[r2SCAN+D3(BJ)] trigonal ordered Hf₀.₅Ti₀.₅Se₁.₅Te₀.₅ (P3m1) (remark: doubtful): N(E) within ~0.4 eV of EF = 0.340 states/eV per atom
[LDA] (110)-oriented cubic Mo3 Nb1 surface (Fm3̄m), 11.2-Å-thick slab (remark: doubtful): N(E) within ~0.2 eV of EF = 0.787 states/eV per atom
[HSEsol] trigonal tin(II) bromide (SnBr₂) (P3̄m1), freestanding sheet, 4-layer: theoretical lowest direct band-gap energy E_dir = 2.758 eV; vs lab value: bulk SnBr2 (Pnma): band gap 3.4 eV
[r2SCAN] rhombohedral ordered Zr₀.₅Ti₀.₅VN₂ (R3m): N(E) within ~0.4 eV of EF = 0.601 states/eV per atom
[DD-RSH-CAM+SOC] monoclinic Ba2 Si1 Te4 (P2₁/m): theoretical maximum gap around the Fermi energy = 1.939 eV, theoretical E_LUMO − E_HOMO = 1.939 eV
[r2SCAN] rock-salt zirconium nitride (Fm3̄m), Li dopant on a Zr site, 12.5% Li substitution: N(E) within ~0.4 eV of EF = 0.254 states/eV per atom
[r2SCAN] (010)-oriented monoclinic Ga2 Ni4 Sr1 Y2 surface (C2/m), 6.1-Å-thick slab: surface energy = 1.38 J/m²
[PBEsol] (101̄0)-oriented hexagonal Al3 Co1 Sn2 Y3 surface (P6̄2m), 6.2-Å-thick slab: surface energy = 1.17 J/m²
[PBEsol] (100)-oriented tetragonal Ag1 Cu2 P1 Se4 surface (I4̄2m), 14.3-Å-thick slab: electron affinity (EA) = 4.45 eV
[vdW-DF] Ru6Pt (C2/m), (100) surface, 13.3 Å film: N(E) within ~0.2 eV of EF = 1.228 states/eV per atom
[GFN1-xTB (tight binding)] trigonal C1 Ge3 Si2 (P3m1): N(E) within ~0.4 eV of EF = 0.119 states/eV per atom
[PBEsol] (010)-oriented orthorhombic Co5 Ga6 Ni1 surface (Cmmm), 12.0-Å-thick slab: surface energy = 1.55 J/m²
[HSE06@PBE] trigonal Ba1 K2 Mg1 O8 P2 (P3̄m1), Bi dopant on a P site, 1/6 substitution: theoretical E_LUMO − E_HOMO = 3.810 eV
[PBEsol+DMFT] L10 CoPt (P4/mmm), Mn substituting for Pt, 12.5% Mn: maximum dynamically screened moment of a d shell in the paramagnetic state = 3.610 Bohr magnetons, largest instantaneous d-electron local moment = 3.769 Bohr magnetons
[HISS] Zn2GaNO2 (Cmc21), (100) surface, 9.6 Å film: ionization potential = 6.74 eV
[HSE06] (001)-oriented tetragonal Au1 Zr1 surface (P4/nmm), 12.6-Å-thick slab: theoretical VBM–CBM gap = 0.00 eV
[r2SCAN] W5Mo7 (P2/m), neutral C interstitial, 24-atom cell: N(E) within ~0.4 eV of EF = 0.569 states/eV per atom
[PET-OMat-S (machine-learned potential)] tetragonal Cu2 S4 Si1 Sr1 (I4̄2m): Hill-averaged shear modulus GH = 19.39 GPa, E_Hill = 52.22 GPa, second-order elastic constant C11 = 103.1 GPa, second-order elastic constant C12 = 67.04 GPa, second-order elastic constant C13 = 51.75 GPa, second-order elastic constant C33 = 47.80 GPa
[HSE12] (100)-oriented tetragonal ordered Mg₀.₄Zn₀.₆Te surface (I4̄m2), 4.4-Å-thick slab: ionization potential = 6.30 eV
[r2SCAN] Sn2Ge7C3 (Cm), Si substituting for C (site 2 of 3), 1 in 9: N(E) within ~0.4 eV of EF = 0.066 states/eV per atom
[r2SCAN] rhombohedral In1 Pd4 Sc2 Zn1 (R3̄m), Ta dopant on a Sc site, 1/8 substitution: N(E) within ~0.4 eV of EF = 0.517 states/eV per atom
[LDA] (101)-oriented tetragonal ordered Ti₂Ge₀.₅Si₀.₅ surface (P4/mcc), 3.9-Å-thick slab (remark: doubtful: it includes the strain energy of another functional's geometry): surface energy = 2.28 J/m²
[r2SCAN] (100)-oriented tetragonal Al1 As1 B2 P2 surface (I4̄m2), 3.4-Å-thick slab: ionization potential = 5.12 eV
[HSE06] (010)-oriented monoclinic N2 Te3 Y4 surface (C2/m), 4.0-Å-thick slab: ionization potential = 6.09 eV
[r2SCAN+SOC] (100)-oriented tetragonal As1 B1 Ba1 Ir2 surface (I4mm), 7.9-Å-thick slab: N(E) within ~0.2 eV of EF = 0.467 states/eV per atom
[N12] monoclinic Ca1 Cs2 Se2 (C2/c): theoretical maximum gap around the Fermi energy = 2.277 eV, theoretical E_LUMO − E_HOMO = 2.277 eV
[r2SCAN] Sr2AuZn4Ge3 (C222): N(E) within ~0.4 eV of EF = 0.286 states/eV per atom
[PBEsol] Y5PtTe4 (Fmmm), Sc substituting for Y (next to 6 Te), 1 in 15: energy of substitution = 0.51 eV
[r2SCAN] KICl2 (C2/c), (001) surface, 17.3 Å film: electron affinity (EA) = 4.01 eV
[LDA] (010)-oriented monoclinic ordered Mg₀.₂Cd₀.₈Se₀.₂Te₀.₈ surface (Cm), 4.5-Å-thick slab: electron affinity (EA) = 3.57 eV
[r2SCAN+SOC] Ta5Cu4Ge4 (P-1), Zr substituting for Ta (11-fold site), 1 in 10 (remark: doubtful: it includes the strain energy of another functional's geometry): energy of substitution = -0.99 eV
[HSE06] orthorhombic ordered Al₀.₅In₀.₂₅Ga₀.₂₅P₀.₇₅Sb₀.₂₅ (Amm2): avg. distance from Al to its 4 NNs = 2.453 Å